{"formula": "a-HfO₂ on monolayer MoS₂", "case": "Hf atom (bonded to 5 O at 1.99 to 2.13 Å; 2.1 Å into the amorphous HfO2 from the interface) in a stack", "xc": "HSE06 on HSE06+D3(BJ) geometries", "remark": "one small model of the interface", "IAO atomic charge of hafnium in the electronic ground state [e]": 1.54}
{"formula": "adsorbate-free Co (0001) facet", "case": "P atom (in PH2; bonded to 2 H, and to 3 Co of the surface) of reacted PH3 (split into PH2 (on Co) and H (on Co)), adsorption density 1.19 nm⁻²", "xc": "RPBE ΔSCF on r2SCAN+rVV10 geometries", "remark": "its lab check passed, but had no case like this; other products may be lower", "Fermi-referenced P 2p3/2 XPS binding energy calibrated to a single measured peak [eV]": 129.51}
{"formula": "α-cristobalite SiO2(101) with 4.9 single silanols per nm²", "case": "C atom (in C12H30HfN3; bonded to 2 H, N and C; one of 6 alike) of the adsorbed product of the step O-H* + Hf(NEt2)4 → O-Hf(NEt2)3* + HNEt2, coverage 0.61 per nm²", "xc": "r2SCAN on r2SCAN+rVV10 geometries", "remark": "the product may have lower forms", "Q_Bader of C (ground state) [e]": 0.36, "Q_Bader of C (final state, incl. core-hole charge) [e]": -0.76, "core-hole-induced increase in the adsorbate's Bader electron count (overestimates CT)": 0.08, "peak-to-peak variation of the initial-state carbon 1s shift among like atoms [eV]": 0.27}
{"formula": "rhombohedral LaAlO₃", "case": "nitrogen on the oxygen site, ground-state configuration in each charge state", "xc": "DD-r2SCAN", "remark": "rough, as the host's stress is far from linear; not checked against measurements", "minimum eigenvalue of the elastic dipole tensor P(q = +3), electron chemical potential at the VBM (positive for a defect that expands the host) [eV]": 10.5, "elastic dipole tensor, middle principal component, q = +3, EF at VBM, positive if the defect expands the lattice [eV]": 11.6, "largest principal value of the elastic dipole tensor in charge state +3 with the Fermi level at the VBM (positive for lattice expansion) [eV]": 30.9}
{"formula": "CF adsorbed on a free monolayer of MoS2", "case": "coverage 0.72 per nm², intact", "xc": "r2SCAN+rVV10", "surface deformation energy [eV]": 0.03, "deformation energy of the adsorbate [eV]": 0.05, "adsorbate-surface interaction energy relative to the deformed fragments [eV]": -0.70, "nonlocal dispersion component of E_ads [eV]": -0.14, "ΔE_ZPE on adsorption [eV]": 0.04, "maximum harmonic frequency of the adsorbate [cm-1]": 1073}
{"formula": "gaseous NbI5", "case": "name: niobium pentaiodide", "xc": "ωB97X-D3(BJ)", "Hirshfeld charge q(Nb) [e]": 0.46, "minimum Hirshfeld atomic charge q(I) [e]": -0.12, "most positive stockholder (Hirshfeld) charge of any I atom [e]": -0.07}
{"formula": "3C-SiC", "sg": "F-43m", "case": "interstitial N, 3C polytype, charge 0, spin 1/2, about C2v symmetry, nucleus: Si with 4 C at 1.88 to 1.89 Å, 3.1 Å from the atom with the most spin, mean of 2 alike", "xc": "DD-PBE0 on HSE06 geometries", "spin-up minus spin-down electron count in the atom's Voronoi cell [electrons]": 0.001}
{"formula": "interstitial H in amorphous Ga-Zn oxide (Ga:Zn = 1:1)", "case": "162-atom sample no. 4", "xc": "DD-PBE0", "remark": "a learned potential made the glass; not checked against measurements", "(+1/-1) transition level below the conduction band minimum (most stable site for each charge state, hydride only for charge -1) [eV]": 0.26, "CTL (+1/-1) depth from the CBM, most stable site at each charge [eV]": 0.26}
{"formula": "ZnSe", "sg": "F4̄3m", "case": "substitutional Br solute on the Se site at a coherent (111) twin boundary, rotational twin, charge state +1", "xc": "PBEsol on r2SCAN geometries", "remark": "not checked against measurements", "dopant segregation energy at the site closest to the fault plane, taken from the side of the polar fault with the lower dopant energy, negative values meaning segregation is favored [eV]": -0.013}
{"formula": "the aqueous cleavage of the Si-O bond of SiF3-OAs(OH)2 (a cluster model of arsenic-doped oxide) by HF", "case": "3 further explicit waters, etchant at 1 mol/L, an alternative to the lowest path found, associative path", "xc": "PBE0-D3(BJ)/SMD//B3LYP-D4", "remark": "this method missed its lab check; a structure keeps a stray imaginary mode", "largest free energy barrier at 25 °C measured from the reactants or any preceding minimum [kJ mol⁻¹]": 42.0}
{"formula": "TaC", "sg": "Fm3̄m", "case": "silver diffusing interstitially", "xc": "RPBE on r2SCAN geometries", "remark": "not checked against measurements", "barrier to long-range 3D migration [eV]": 2.74, "solution energy at the highest saddle point, relative to bulk Ag [eV]": 13.14, "relative energy of the true interstitial configuration, referenced to the most stable configuration with the atom on a host site [eV]": 0.96, "interstitial migration energy Em along a path that never takes a substitutional site [eV]": 1.79}
{"formula": "NbNiB2", "sg": "Pnma", "case": "r2SCAN structure, axes b < a < c", "xc": "HSE06 + Boltzmann transport with a constant mean free path", "remark": "the same calculation in r2SCAN missed its lab check; so anisotropic that a polycrystal's value can lie far from the mean", "ordinary Hall coefficient for B ∥ a and ωcτ ≪ 1 at 295 K (RH < 0 for electrons) [×10⁻¹⁰ m³/C]": -2.71, "ordinary low-field Hall coefficient RH for B ∥ b at 295 K (negative for electrons) [×10⁻¹⁰ m³/C]": 8.09, "weak-field ordinary Hall constant at 295 K for a c-axis field (positive if hole-like) [×10⁻¹⁰ m³/C]": 1.38, "ordinary RH at 295 K (low-field limit, directional average, negative if electron-like) [×10⁻¹⁰ m³/C]": 2.25}
{"formula": "amorphous TiO₂ film surface with an areal OH density of 4.1/nm²", "case": "full inhibitor layer of pyridine (bound by pyridine + H* → C5H6N*), A = 1.46 nm², θ = 1.4 molecules nm⁻²", "xc": "ωB97M-V//r2SCAN+rVV10", "remark": "r2SCAN+rVV10 missed its lab check on layers' densities and losses; one more molecule would fit; one patch of a glass that a learned potential made", "average energy change of the reaction per molecule [eV]": -1.25, "reaction energy for returning the most weakly bound molecule to the layer [eV]": -1.05}
{"formula": "amorphous Si3N4 with 4.3 NH2 and 4.3 NH per nm²", "case": "reaction [C6H4N3]* + Ru(tmm)(CO)3 → [C6H4N3]Ru(tmm)(CO)2* + CO (Ru(tmm)(CO)3 = tricarbonyl(trimethylenemethane)ruthenium) at a full inhibitor layer of benzotriazole (bound by benzotriazole + NH2* → C6H4N3* + NH3; 3.4 per nm²), less one molecule per cell,, 1.16 nm² cell", "xc": "optB88-vdW//r2SCAN+rVV10", "remark": "not checked against measurements; from a constrained structure, not a true saddle; its edge-sharing tetrahedra may be unusually reactive; one patch of a glass that a learned potential made; the slab has a lower form", "ΔETS (vs. separated reactants) [eV]": 0.93, "activation energy from the adsorbed state [eV]": 1.87}
{"formula": "MoH₂* dissociation to MoH* and H* on the Mo/N termination of β-Mo₂N(001)", "xc": "RPBE//rev-vdW-DF2", "remark": "this method puts whole depositions too far uphill", "reaction energy with each species adsorbed separately [eV]": 0.59}
{"formula": "BSG dielectric containing four boron atoms per 15 silicon atoms (represented by Si₃₀B₈O₇₂)", "case": "reaction B-O + HF → B-F + H-O of one molecule with one B-O bond, at one 1.37 Å bond picked for a low transition state, with the attacked B bonded to 3 O, and the leaving O to 1 B and 1 Si at an angle of 124° to the bond, before the molecule comes", "xc": "r2SCAN+rVV10", "remark": "the glass is a bond-switching model", "Bader charge on the attacked B atom [e]": 2.43, "AIM charge on the departing oxygen atom [e]": -1.62}